Calculated properties

Si5Ge3 (space group P-43m) | Tersoff (force field) | energy of mixing from Ge and Si in the Fd-3m structure 7.872 meV/atom